Simulation summary

Calculations on NiB4 in R-3m (-2% biaxial strain in the (0001) plane) with GGA-PBEsol yield a min. optical phonon freq. at Γ (imag. as negative) of 298.7 cm-1.
Calculations on W2CuGa in Pmmm with GGA-PBEsol yield a min. optical phonon freq. at Γ (imag. as negative) of -52.91 cm-1.
Calculations on CoPdAs in F-43m (on the lattice of RuPdAs) with PET-OMat-S (machine-learned potential) yield a min. optical phonon freq. at Γ (imag. as negative) of 154.0 cm-1.
Calculations on InGd2 in P63/mmc, no. 194 with HSE06 hybrid DFT yield a min. optical phonon freq. at Γ (imag. as negative) of -72.08 cm-1.
With GGA-PBEsol, we obtain for Ti3Zr3Ge2As in P-62m, no. 189 (+2% biaxial strain in the (0001) plane) a min. optical phonon freq. at Γ (imag. as negative) of 133.9 cm-1.
Calculations on Sr2SiO4 in I4/mmm with PBEsol+D3 yield a min. optical phonon freq. at Γ (imag. as negative) of 153.8 cm-1.
Calculations on CaHSCl in P63mc, no. 186 with r2SCAN meta-GGA yield a min. optical phonon freq. at Γ (imag. as negative) of 19.41 cm-1, an average high-frequency dielectric constant of 2.807, a long-wavelength refractive index n∞ averaged over polarisation directions of 1.675 and a birefringence (ne − no) of -0.091.
Calculations on ZnCdSSe in P3m1, no. 156 (-2.4% biaxial strain in the (0001) plane) with r2SCAN meta-GGA yield a min. optical phonon freq. at Γ (imag. as negative) of 24.91 cm-1.
With r²SCAN+D3(BJ), we obtain for In2Se5S in P1, no. 1 (+2% uniaxial strain along [001]) a min. optical phonon freq. at Γ (imag. as negative) of 36.27 cm-1.
With PET-MAD-S 1.6+D3(BJ) (machine-learned potential), we obtain for Bi3Mg4K in P4/mmm, no. 123 a min. optical phonon freq. at Γ (imag. as negative) of 46.48 cm-1, a lattice thermal conductivity at room temperature, averaged over x, y and z of 2.019 W m-1 K-1, a basal-plane (⊥ c) lattice thermal conductivity at room temperature of 2.711 W m-1 K-1, a lattice thermal conductivity κL along c at room temperature of 0.635 W m-1 K-1 and a directionally averaged lattice thermal conductivity at room temperature without isotope scattering of 2.103 W m-1 K-1.
With WC, we obtain for RuZrTe in F-43m, no. 216 a min. optical phonon freq. at Γ (imag. as negative) of 188.6 cm-1.
Calculations on ZrHgCu2Se2Te2 in Fmm2, no. 42 (+1% biaxial strain in the (100) plane) with GGA-PBEsol yield a min. optical phonon freq. at Γ (imag. as negative) of 22.39 cm-1.